Calculated properties

When the band of the bend of OH bonded to Si (the 3rd highest in wavenumber of 3 such; one mode per cell) at the reacting site after the step O-H* + Mo(NtBu)2(NMe2)2 → O-Mo(NtBu)2(NMe2)* + HNMe2 on hydroxylated α-cristobalite SiO2(101) (single silanols, 4.9 OH/nm²) (cell area 1.6 nm²) is calculated with rev-vdW-DF2 (remark: such values missed their lab check in r2SCAN+rVV10; the product may have lower forms; less sure, as it couples to atoms that were held), the ω_harm is 885 1/cm.

When HCl-mediated V–O bond scission in the V2O5 model cluster VO(OH)2-OVO(OH)2 in water (3 more waters included explicitly, 1 mol dm⁻³ etchant with its components already associated, metal first takes up the new ligand) is calculated with ωB97M-V/SMD//B3LYP-D4 (remark: this method missed its lab check; the metal has fewer neighbors than in many solids, so may react far more easily than its film; the metal may hold too few waters; ωB97M-V's barriers on metals are below measured ones; forms with a further bridge, which can be much lower, were left out), the free energy of activation ΔG_act (25 °C, max. rise from reactants or any prior minimum) is 54.6 kJ mol⁻¹ and the log10 of the Eyring rate constant per bond (s⁻¹) at 25 °C and 1 M preassociated etchant is 3.2.

When tricarbonyl(1,3-cyclohexadiene)ruthenium adsorbed on clean (0001) facet of Ru (1.01 nm² supercell) is calculated with RPBE//r2SCAN+rVV10 (remark: not checked against measurements), the E_ads of the molecule (negative = bound) is -1.04 eV.

We ran r2SCAN+rVV10 on pyridine adsorbed on bare monoclinic HfO2(001) (0.95 intact molecules per nm²) (remark: the surface is metastable, as it has a lower form; a bond of the surface opens) and found that its substrate deformation energy E_def,sub is 0.37 eV, its adsorbate distortion energy is 0.03 eV, its adsorbate-surface interaction energy E_int at the adsorbed geometry is -2.57 eV and its dispersion component of the adsorption energy from the nonlocal correlation functional is -0.39 eV.

We ran r2SCAN+rVV10 on rev-vdW-DF2 geometries on an ordered monolayer of the thiol C11H24OS (R-SH → RS* + ½ H2, R = 11-hydroxyundecyl) on bare Cu(111) (3.64 molecules per nm², 1 per cell) (remark: this kind of calculation missed its lab check; without the metal adatoms that real thiolates bind; such changes were mostly too negative) and found that its ΔWF upon coating is -1.23 eV.

When a vacancy of S in free-standing monolayer PdS2 (pentagonal) is calculated with rev-vdW-DF2, the charge state with the lowest formation energy at midgap EF is 0.00 e.

When the cleavage of adsorbed SiCl3OCH(CH3)2 into adsorbed SiCl2OCH(CH3)2 and one Cl adatom on the Si-terminated (021) face of TiSi2 in the C49 structure (lattice constants ordered a < c < b) is calculated with harmonic transition-state theory on rev-vdW-DF2 (remark: this method missed its lab check on barriers; the saddle is mainly another motion than the bond's breaking), the base-10 logarithm of the forward reaction rate constant in s⁻¹ at 200 °C is 5.5, the base-10 logarithm of the forward reaction rate constant in s⁻¹ at 300 °C is 6.6, the base-10 logarithm of the forward reaction rate constant in s⁻¹ at 400 °C is 7.4, the log10 of the reverse reaction rate per site in s⁻¹ at unit coverages and 300 °C is -2.4 and the log10 of the reactive sticking coefficient at 300 °C is -6.1.

We ran DD-PBE0 on nitrogen incorporated in place of oxygen in an amorphous oxide of In, Ga and Zn in the atomic ratio 1:2:1 (on a threefold O site with Zn (1.87, 1.91 Å) and In (1.99 Å) neighbors in the defect-free host, Fermi energy at the conduction band edge, with respect to ½N2 and ½O2) (remark: a learned potential made the glass; not checked against measurements, and a related check on crystals missed; one site in one model; includes a lasting rearrangement of the glass) and found that its E^f (q = +1) is 5.77 eV.

We ran HSE06 on r2SCAN+rVV10 geometries on non-polar orthorhombic (Pbcn) HfO2 with Mg on 3.12% of the cation sites and compensating vacancies on 1.56% of the O sites (clamped to the polar phase's (001) plane at 0% biaxial strain, in its own lowest orientation, one quasi-random Hf31MgO63 cell) (remark: not checked against measurements) and found that its total energy relative to the ferroelectric orthorhombic (Pca2_1) film is 23.1 meV per formula unit.

We ran RPBE//rev-vdW-DF2 on adsorbed CH3CH2I on Pt(111) (remark: the same calculation in rev-vdW-DF2 missed its lab check) and found that its adsorption energy E_ads (negative = bound) is -0.16 eV and its formation energy referenced to gas-phase CH4, HI and H2 is 1.31 eV.

When a Zn atom (neighbours O at 1.91, 2.06, 2.06 and 2.22 Å; H at 1.61 Å; nearest metal In at 2.94 Å; 1.61 Å from the defect) at interstitial H (charge 0; as H on metal; nearest metals Zn at 1.6 Å, In at 2.0 Å, Zn at 2.5 Å, Zn at 2.7 Å and Ga at 3.0 Å) in glassy InGaZnO4 is calculated with DFT-r2SCAN (remark: a learned potential made the glass; the structure isn't a minimum in HSE06; the isotropic part lacks core polarization; this form is never the stable one in HSE06), the zinc-67 isotropic hyperfine constant is -2.5 MHz, the smallest-magnitude principal value of the ⁶⁷Zn hyperfine tensor is -7.7 MHz, the principal ⁶⁷Zn hyperfine coupling constant of intermediate magnitude is -17.7 MHz and the largest-magnitude ⁶⁷Zn A-tensor principal component is 17.8 MHz.

We ran PBE0-D3(BJ) on gaseous BiCl3 and found that its r(Bi-Cl) between the central atom and the ligand is 2.422 angstrom, its IAO atomic charge at the Bi centre is 1.15 e and its q_Bader(Bi), central atom is 1.56 e.